Computed values

LaFe2SiB (I4mm) | r²SCAN | nearest-neighbour Fe–B distance: 2.03 Å | nearest-neighbour Fe–Si distance: 2.32 Å | nearest-neighbour La–Si distance: 3.11 Å
tetragonal MoOsTa6 (I4/mmm) | r²SCAN | nearest-neighbour Ta–Mo distance: 2.77 Å | nearest-neighbour Ta–Os distance: 2.77 Å | shortest Ta–Ta distance: 2.85 Å
tetragonal AgAu12Pd3 (P4/mmm) | r²SCAN | shortest Au–Au distance: 2.87 Å | nearest-neighbour Pd–Au distance: 2.87 Å | nearest-neighbour Ag–Au distance: 2.89 Å
orthorhombic ZrCoH3 (zirconium cobalt hydride) (Cmcm) | r²SCAN | nearest-neighbour Co–H distance: 1.62 Å | nearest-neighbour Zr–H distance: 2.14 Å
La2AlSi2 (P4/mbm) | r²SCAN | shortest Si–Si distance: 2.40 Å | nearest-neighbour Al–Si distance: 2.85 Å | nearest-neighbour La–Si distance: 3.09 Å
Hf6IrBi2 (P-62m) | r²SCAN | nearest-neighbour Hf–Ir distance: 2.66 Å | nearest-neighbour Hf–Bi distance: 3.04 Å
tetragonal CoHoIn5 (P4/mmm) | r²SCAN | nearest-neighbour Co–In distance: 2.68 Å | nearest-neighbour Ho–In distance: 3.21 Å
orthorhombic CoF6LiRb2 (Immm) | r2SCAN+U | nearest-neighbour Co–F distance: 1.92 Å | nearest-neighbour Li–F distance: 2.11 Å | nearest-neighbour Rb–F distance: 2.88 Å